Computed values

- anatase TiO2 (I4_1/amd), initial structure: C2/c: revPBE (remark: doubtful: it includes the strain energy of another functional's geometry) energy relative to anatase 0.030 meV atom⁻¹